Calculated properties

At the r²SCAN level, As1 Li4 S8 Y3 (R-3m) shows a conduction-band effective mass of 0.51 m0.

At the r2SCAN+rVV10 level, S5 Tl2 U2 (Cmce) shows a conduction-band effective mass of 25.00 m0.

At the r2SCAN+rVV10 level, Cs1 Pu1 Sn1 Te3 (P2_1/m) shows a conduction-band effective mass of 23.00 m0.

According to r2SCAN+rVV10, Cs2 Nb1 Rb1 Te4 (I-42m) has a conduction-band effective mass of 0.94 m0.

According to HSE, La1 Mn7 O12 (C2/m) has a conduction-band effective mass of 0.83 m0.

According to r2SCAN+rVV10, C12H11BrN2O2 (P-1) has a conduction-band effective mass of 3.40 m0.

According to r2SCAN+rVV10, As1 Bi1 Br2 Ca4 (P2/m) has a conduction-band effective mass of 0.42 m0.

According to r²SCAN, Cu2 Gd1 La1 O4 (P-3m1) has a conduction-band effective mass of 1.20 m0.

At the r2SCAN+rVV10 level, Ag1 Cl6 Cs2 Ho1 (Fm-3m) shows a conduction-band effective mass of 0.39 m0.

At the r²SCAN level, K2Cr2NpS6 (C2/m) shows a conduction-band effective mass of 1.40 m0.

According to r²SCAN, Ca3 F3 Se1 (R-3) has a conduction-band effective mass of 2.00 m0.

According to r2SCAN+rVV10, C3H5N3O5Sr (Ima2) has a conduction-band effective mass of 8.20 m0.